Calculated properties

1. rubidium metaborate (R3̄c, rhombohedral), conduction electrons: HSE06+SOC thermoelectric power at 900 K and a carrier density of 1e+18 cm⁻³ -556 uV/K, thermoelectric power at 900 K and a carrier density of 1e+19 cm⁻³ -359 uV/K, thermoelectric power at 900 K and a carrier density of 1e+20 cm⁻³ -173 uV/K
2. Zr₂BaLiF₁₁ (I4/m, tetragonal), hole carriers: HSE06+SOC (remark: The holes are so heavy that they may hop rather than move in bands, which the calculation assumes) thermoelectric power at 900 K and a carrier density of 1e+18 cm⁻³ 825 uV/K, thermoelectric power at 900 K and a carrier density of 1e+19 cm⁻³ 627 uV/K, thermoelectric power at 900 K and a carrier density of 1e+20 cm⁻³ 428 uV/K, thermoelectric power at 900 K and a carrier density of 1e+21 cm⁻³ 231 uV/K